DFT results

Task: estimate the PBEsol result for AlVAs2Br2 (I-4m2) (remark: doubtful).
Answer: cell length a 4.970 Å, unit cell dimension c 10.70 Å, density 4.871 g/cm3, avg. NN distance rNN 2.488 Å, minimum distance from V to its nearest neighbors 2.488 Å and maximum first-shell V–neighbour separation r_max 2.562 Å

Q: What does rev-vdW-DF2 give for InBN2 (Cm) (at 12 GPa)?
A: The cell length a is 13.47 Å, the b lattice parameter is 2.745 Å, the unit cell dimension c is 8.128 Å, the density is 6.364 g/cm3, the avg. NN distance rNN is 1.698 Å and the avg. 1NN shell distance (In site) is 2.331 Å.

Q: What does r2SCAN give for Ti2Si3C5 (P3m1) (at p = 4 GPa)?
A: The cell length a is 3.151 Å, the unit cell dimension c is 13.04 Å, the density is 3.555 g/cm3, the avg. NN distance rNN is 1.904 Å, the minimum distance from Ti to its nearest neighbors is 1.967 Å and the maximum first-shell Ti–neighbour separation r_max is 2.077 Å.

Q: What does PBE+U give for Ca7Co2VO12 (R32)?
A: The cell length a is 9.207 Å and the unit cell dimension c is 10.71 Å.